crystal	space group	system	theory	remark	E$_{sol}$ (no ZPE) [eV]	solution energy with zero-point vibrational energy (ZPVE) evaluated at the r2SCAN level [eV]
Mo$_3$Si	Pm-3n, #223	interstitial carbon atom (C$_{\mathrm{i}}$), most stable site, C next to 1 Si and 1 Mo, C taken from CH4 with release of H2	PBEsol on rescaled r2SCAN geometries	not checked against measurements	4.87	4.32